formula; symmetry; case; theory; remark; result
wurtzite gallium(III) nitride; No. 186; B–In complex (B_Ga–In_Ga), most stable geometry for each charge state; HSE06; "a charge isn't stable at this strain; not checked against measurements"; transition level above the valence band top at a hydrostatic volume change of -1.5% (+1/0) -0.008 eV
m-hafnia; -; Lu–Ta complex (Lu_Hf–Ta_Hf), most stable geometry for each charge state; HSE06; "the supercell may bias an open shell's anisotropy; its two charges lie on unlike sites or axes; not checked against measurements"; "transition level above the valence band top at a hydrostatic volume change of -1.5% (0/-1) 4.839 eV; transition level above the valence band top at a hydrostatic volume change of +1.5% (0/-1) 4.754 eV; transition level above the valence band top at -2% biaxial strain in the (001) plane (0/-1) 4.943 eV; transition level above the valence band top at +2% biaxial strain in the (001) plane (0/-1) 4.675 eV; transition level above the valence band top at -1% strain under uniaxial stress along [100] (0/-1) 4.841 eV; transition level above the valence band top at +1% strain under uniaxial stress along [100] (0/-1) 4.733 eV"
zincblende gallium(III) arsenide; -; Rh interstitial defect (Rh_i), most stable geometry for each charge state; HSE06; -; "transition level above the valence band top at a hydrostatic volume change of -1.5% (+1/0) 0.780 eV; transition level above the valence band top at a hydrostatic volume change of +1.5% (+1/0) 0.785 eV; transition level above the valence band top at -2% biaxial strain in the (001) plane in the most favourable orientation (+1/0) 0.561 eV; transition level above the valence band top at +2% biaxial strain in the (001) plane in the most favourable orientation (+1/0) 0.575 eV; transition level above the valence band top at -1% strain under uniaxial stress along [110] in the most favourable orientation (+1/0) 0.682 eV; transition level above the valence band top at +1% strain under uniaxial stress along [110] in the most favourable orientation (+1/0) 0.733 eV"
diamond cubic silicon; -; Se–Se complex (Se_Si–Se_Si), most stable geometry for each charge state; HSE06; -; "transition level above the valence band top at a hydrostatic volume change of -1.5% (+2/+1) 0.735 eV; transition level above the valence band top at a hydrostatic volume change of +1.5% (+2/+1) 0.763 eV; transition level above the valence band top at -2% biaxial strain in the (001) plane in the most favourable orientation (+2/+1) 0.592 eV; transition level above the valence band top at +2% biaxial strain in the (001) plane in the most favourable orientation (+2/+1) 0.558 eV; transition level above the valence band top at -1% strain under uniaxial stress along [110] in the most favourable orientation (+2/+1) 0.684 eV; transition level above the valence band top at +1% strain under uniaxial stress along [110] in the most favourable orientation (+2/+1) 0.738 eV"